| compound | case | theory | remark | Arrhenius activation energy of desorption of the gaseous product (250 °C) [eV] | log10 of the rate constant of desorption of the gaseous product in s⁻¹ (250 °C) |
|---|---|---|---|---|---|
| a-SiO2 (4.1 OH/nm²) | reaction O-H* + HfCp2Me2 → O-Hf(C5H5)2Me* + CH4 (HfCp2Me2 = bis(cyclopentadienyl)dimethylhafnium), A = 1.45 nm², P = 10 Pa | transition-state theory on HSE06-D3(BJ)//r²SCAN+rVV10 | not checked against measurements; one patch of a glass that a learned potential made; the slab has a lower form | 0.07 | 11.9 |